With rev-vdW-DF2, we obtain for the reaction Ru(chd)(CO)3* → Ru(CO)3* + chd* on Ru(0001) precovered with 3.8 NH per nm² (1.59 nm² cell, chd: 1,3-cyclohexadiene) (remark: this method missed its lab check on clean surfaces' barriers; the barrier may be too high, as the path starts above the reactants' lowest state; only an estimate, as no saddle converged) an energy barrier for the surface reaction from the adsorbed initial state of 2.35 eV and an apparent activation energy relative to the gas-phase reactant of -0.90 eV.
With r2SCAN+rVV10//rev-vdW-DF2, we obtain for *CH3C → *CH2C + *H on Al3Ta(110) (Al-terminated) (remark: the same calculation in rev-vdW-DF2 missed its lab check) an energy barrier for the surface reaction from the adsorbed initial state of 1.15 eV.
With optB88-vdW//rev-vdW-DF2, we obtain for SiCl3CH3(ads) → CH3(ads) + SiCl3(ads) on Mo(110) (remark: the same calculation in rev-vdW-DF2 missed its lab check; the path may rise further; only an estimate, as no saddle converged; further bonds break past the saddle) an energy barrier for the surface reaction from the adsorbed initial state of 0.15 eV and an apparent activation energy relative to the gas-phase reactant of -0.61 eV.
With r2SCAN+rVV10//rev-vdW-DF2, we obtain for AlHCl2* → AlHCl* + Cl* on Al/Sc-terminated Al3Sc(111) (remark: the same calculation in rev-vdW-DF2 missed its lab check) an energy barrier for the surface reaction from the adsorbed initial state of 0.04 eV and an apparent activation energy relative to the gas-phase reactant of -1.75 eV.